crystal & case & method & remark & result \\
\hline
hydrogenated amorphous silicon carbonitride (SiCN:H) with 39% H (modelled as Si36N22C28H54) & one HCl molecule, at one cell's bottleneck, in a ring of 9 Si, 6 C and 3 N atoms, centred 2.03 Å from the nearest atom of the undisturbed glass, closest contact H to C 1.95 Å & transition-state theory on r²SCAN+rVV10 & not checked against measurements; the glass is a bond-switching model; for the intact gas, which may also react with the glass; the top is approximate, as no saddle converged; uncertain by an order of magnitude or more; a real film may be far more permeable & log_10 of the 200 °C dilute-gas permeability through that cell, expressed in mol s⁻¹ m⁻¹ Pa⁻¹ -21.9; log_10 of the 400 °C dilute-gas permeability through that cell, expressed in mol s⁻¹ m⁻¹ Pa⁻¹ -20.0 \\
a-SiOC (9 at.% C, H-free, Si$_{42}$C$_{10}$O$_{64}$ supercell) & one CH4 molecule & transition-state theory on rev-vdW-DF2 on r²SCAN+rVV10 geometries & not checked against measurements; the glass is a bond-switching model; uncertain by an order of magnitude or more; a real film may be far more permeable & log10 P (P in mol m⁻¹ s⁻¹ Pa⁻¹, dilute gas, 200 °C, median of 5 cells) -31.1; log10 P (P in mol m⁻¹ s⁻¹ Pa⁻¹, dilute gas, 400 °C, median of 5 cells) -26.4; log10 P (P in mol m⁻¹ s⁻¹ Pa⁻¹, dilute gas, 900 °C, median of 5 cells) -21.5 \\